## Ru3Rh2Co7 in P3m1, Pt substituting for Rh (site 2 of 2), 12.5% Pt
r2SCAN results
D(E) averaged from about 0.4 eV below to about 0.4 eV above E_F: 0.953 states/eV per atom
spin polarisation near the Fermi level: -28.44 %
M_tot per cell: 57.79 μ_B
maximum spin magnetic moment on a single atom: 2.053 μ_B